Simulation summary

GGA-PBEsol gives the (11-20) 2H-Ge surface (12.0 Å film, hydrogen-capped) a surface energy relative to the bulk and H2 molecules of 0.372 J/m². PBE+D3(BJ) predicts that Bi4GeSnTe8 (#8) has a lattice constant a of 27.67 Å, a lattice constant b of 4.361 Å, a lattice constant c of 7.565 Å, a density of 7.484 g/cm³, a mean distance to the nearest neighbour of 3.031 Å and a β of the conventional cell of 95.30 °. GGA-PBEsol gives B substituting for C in Mo3Al2C (P4132) (1 in 4) a lattice constant a of 6.844 Å, a mean distance from the doped site to its 6 nearest neighbours of 2.203 Å and a change in volume per atom of 0.843 %. MACE-MPA-0 (machine-learned potential) gives Ge2Ir2NiPdSi2 (#6) a volume of 14.8 Å³/atom. PET-OMat-S (machine-learned potential) predicts that a neutral native W interstitial in NbSSe3W (#156) (24-atom cell, from the pure elements) (remark: doubtful: it includes the strain energy of another functional's geometry) has a formation energy of 2.42 eV. GGA-PBE predicts that the (101) NiRuSi4 surface (#123) (12.7 Å film) (remark: doubtful: it includes the strain energy of another functional's geometry) has a surface energy of 1.01 J/m2. GGA-PBEsol predicts that the (001) GaMo4S8 surface (#216) (4.8 Å film) has a surface energy of 0.57 J/m2. LDA gives Fe3Mn (#12) a volume of 9.7 Å³/atom. r²SCAN gives GaIn2Sb3 (#6) a lattice constant a of 7.880 Å, a lattice constant b of 4.533 Å and a lattice constant c of 11.12 Å. LDA predicts that O6PbSrTi2 (#121) has a formation energy of -3.07 eV/atom. rev-vdW-DF2 gives a two-dimensional (2D) nanosheet of BiGeSbTe4 (#160) (2 layers) a mean distance to the nearest neighbour of 3.024 Å, a height between the outermost atoms of 24.75 Å and a mean spacing of the layers of 13.78 Å. GGA-PBEsol predicts that AsSbSiZn (#160) has a density of states within about 0.2 eV of the Fermi level of 0.059 states/eV per atom.